Ga2Nb4O13 in C2/m was studied in DFT (r2SCAN), where its net spin moment equals 0.00 Bohr magnetons per atom.